{"compound": "LiYAuIn", "space_group": "F-43m, no. 216", "method": "DFT (LDA)", "E_f [eV atom⁻¹]": -0.76}
{"compound": "SrMgC2O6", "space_group": "R-3", "method": "hybrid DFT (HSE06)", "E_f [eV atom⁻¹]": -2.27}
{"compound": "MoTaC2", "space_group": "P3m1, no. 156", "method": "DFT (PBEsol)", "E_f [eV atom⁻¹]": -0.01}
{"compound": "Ti4CN3", "space_group": "R-3m, no. 166", "method": "DFT (LDA)", "remark": "doubtful: it includes the strain energy of another functional's geometry", "E_f [eV atom⁻¹]": -1.89}
{"compound": "TiIrRhSn", "space_group": "I-4m2, no. 119", "method": "hybrid DFT (HSE06)", "E_f [eV atom⁻¹]": -0.90}
{"compound": "dysprosium aluminate", "space_group": "R-3c, no. 167", "method": "DFT (r2SCAN)", "E_f [eV atom⁻¹]": -3.50, "experiment": "DyAlO3 (perovskite, Pnma): formation enthalpy -1794.6 kJ/mol (298 K)"}
{"compound": "Ag2SnS2Te", "space_group": "Imm2, no. 44", "method": "DFT (LDA)", "remark": "doubtful: it includes the strain energy of another functional's geometry", "E_f [eV atom⁻¹]": -0.18}
{"compound": "Rb3SeO4H", "space_group": "P-43m, no. 215", "method": "MACE-MPA-0 (machine-learned potential)", "E_f [eV atom⁻¹]": -1.25}
{"compound": "Cs2MgI3Br", "space_group": "Immm, no. 71", "method": "vdW-DF-C09", "E_f [eV atom⁻¹]": -1.91}
{"compound": "Al3InS6", "space_group": "R3, no. 146", "method": "DFT (LDA)", "E_f [eV atom⁻¹]": -1.10}
{"compound": "ZrAuCd4", "space_group": "P6/mmm, no. 191", "method": "PET-OMAD-S (machine-learned potential)", "E_f [eV atom⁻¹]": -0.13}
{"compound": "RbCsSe", "space_group": "P4/nmm", "method": "DFT (LDA)", "remark": "doubtful: it includes the strain energy of another functional's geometry", "E_f [eV atom⁻¹]": -1.02}
{"compound": "MgY2GeO6", "space_group": "R-3, no. 148", "method": "DFT (PBEsol)", "E_f [eV atom⁻¹]": -2.92}
{"compound": "Sr3Ca5Ru2N8", "space_group": "P1", "method": "SevenNet-0 (machine-learned potential)", "E_f [eV atom⁻¹]": -0.59}
{"compound": "HfZrTiTeS5", "space_group": "P1, no. 1", "method": "optB86b-vdW", "remark": "doubtful: it includes the strain energy of another functional's geometry", "E_f [eV atom⁻¹]": -1.49}
{"compound": "LuScSe2O6F2", "space_group": "Pm, no. 6", "method": "DFT (LDA)", "remark": "doubtful: it includes the strain energy of another functional's geometry", "E_f [eV atom⁻¹]": -2.61}